Calculated properties

- HfTi2Cr2N5 (R3m): hybrid DFT (HSE06) theoretical Eg 0.0 eV
- 9R-ZnS (R3m): DFT (PBEsol) C13 46.42 GPa, C33 148.0 GPa, C44 29.08 GPa, ν (Hill average) 0.310, longitudinal sound velocity vl (polycrystalline) 5.438 km/s, transverse elastic wave velocity in the polycrystal 2.855 km/s [experiment: ZnS (phase not stated): Poisson's ratio = 0.31 (ceramic, 293 K, polycrystal average computed from measured single-crystal data); ZnS (sphalerite, F-43m): transverse speed of sound = 2.56 km/s (mean value for mineral); ZnS (β, F-43m): longitudinal speed of sound = 5.51 km/s]
- LiBaTeF (P4/nmm): PET-MAD-S 1.6+D3(BJ) (machine-learned potential) enthalpy of formation -2.7 eV atom⁻¹
- MnTe (F-43m), +0.75% biaxial strain in the (111) plane: MS-PBEl net magnetic moment μ 2.5 μB per atom